Simulation summary

## Ta5N8F in C2/m
r²SCAN results
bulk modulus: 212 GPa

## YZr4N2 in R-3m
r²SCAN results
bulk modulus: 129 GPa

## silica in Fd-3m
r²SCAN results
bulk modulus: 157 GPa
observed: SiO2 (amorphous, silica glass): bulk modulus 37 GPa

## MgZr3N in Pm-3m
r²SCAN results
bulk modulus: 133 GPa